Computed values

compound; space group; system; theory; remark; electron band mass [m₀]
Se₂S; P1; -; TASK; -; 0.59
C₂H₆Zn; P2₁/c; -; rVV10; -; 0.61
PtSn₄S₁₀; P3̄m1; -; r2SCAN+rVV10; -; 0.51
YAgSeTe; R-3m; on the lattice of LaAgSeTe; GAM; -; 0.66
Cs₂LiFeCl₆; Fm3̄m; -; WC; not the ground state; 2.91
LiBi4Nb3O14; C2/c; +3% shear strain between [001] and [010]; DFT (LDA); -; 1.15
Ga₂AlAsN₂; C222₁; -; rev-vdW-DF2; -; 0.09
Pb2Cd6Se7S; Cm; -; DFT-r2SCAN; doubtful: the gap is so narrow that the bands may be inverted; 0.22